{"formula": "CdZn5SSe5", "sg": "Cm", "case": "+1.2% shear strain between [001] and [010]", "xc": "GGA-PBEsol", "mean distance to the nearest neighbour [Å]": 2.414, "shortest distance from S to its first shell of neighbours [Å]": 2.317, "longest distance from S to its first shell of neighbours [Å]": 2.367}
{"formula": "tungsten diarsenide", "sg": "C2/m, No. 12", "case": "(001) in-plane biaxial strain of +1%, no out-of-plane cell relaxation", "xc": "r²SCAN", "mean distance to the nearest neighbour [Å]": 2.561, "shortest distance from As to its first shell of neighbours [Å]": 2.460, "longest distance from As to its first shell of neighbours [Å]": 2.990}